r²SCAN+rVV10 predicts that In$_2$SnBr$_6$ (No. 146) has a per-atom electron population of the occupied In(5s) states of 1.4, an indium 5s band centre (filled states only, valence band top at zero) of -3.16 eV, a per-atom electron population of the occupied In(5p) states of 1.2, a per-atom electron population of the occupied Sn(5s) states of 1.9, a tin 5s band centre (filled states only, valence band top at zero) of -5.15 eV and a per-atom electron population of the occupied Sn(5p) states of 1.4. r2SCAN gives Pd2Cu3 (P4/mmm) a per-atom electron population of the occupied Pd(4d) states of 9.5, a Pd 4d-band center vs. E$_F$ (occupied states) of -2.57 eV, a per-atom electron population of the occupied Cu(3d) states of 9.8 and a Cu 3d-band center vs. E$_F$ (occupied states) of -2.33 eV.